Simulation summary

DFT (LDA) run on Ga3Al2As2Sb3 (R3m, no. 160) (remark: doubtful: the gap is so narrow that the bands may be inverted) finished: hole mass (harmonic mean over directions) = 0.083 m_e
r2SCAN+SOC run on La3Zn2Ga (P4/mmm, no. 123), -1.5% equibiaxial strain in (100) finished: calculated band gap = 0.0 eV